Computed values

According to DFT-r2SCAN, substitutional Si on the Al sublattice at the Σ3 (112)/[1$\bar{1}$0] STGB in L1_2 Al$_{3}$Sc (substituting for Al 3.4 Å from the boundary plane, one solute atom per 1.64 nm²) (remark: not checked against measurements) has an energy of the segregated solute minus that of the solute on a substitutional site in bulk Al$_{3}$Sc of -0.22 eV.